Computed values

Within r2SCAN + spin-orbit coupling, PI3 [No. 162] is found to have a valence spin splitting of 0.00 meV, a valence spin splitting coefficient α of 0.00 eV Å, a conduction spin splitting of 0.00 meV and a conduction spin splitting coefficient α of 0.00 eV Å.

TaFrN2 [No. 122] was studied in r2SCAN + spin-orbit coupling, where its valence spin splitting equals 0.00 meV and its conduction spin splitting equals 1 meV.

Within r2SCAN + spin-orbit coupling, AlAgLa2Se5 [No. 36] is found to have a valence spin splitting of 26 meV and a conduction spin splitting of 0.00 meV.

tetragonal BaO2 [I4/mmm] was studied in r2SCAN + spin-orbit coupling, where its valence spin splitting equals 0.00 meV, its valence spin splitting coefficient α equals 0.00 eV Å, its conduction spin splitting equals 0.00 meV and its conduction spin splitting coefficient α equals 0.00 eV Å.